{"compound": "rhombohedral Au4B", "space_group": "R-3m", "system": "-1.6% (0001) biaxial strain", "method": "PBEsol", "mean atomic volume [Å³ per atom]": 15.8}
{"compound": "orthorhombic Ag2Se3", "space_group": "Fdd2", "method": "PBEsol", "mean atomic volume [Å³ per atom]": 23.9}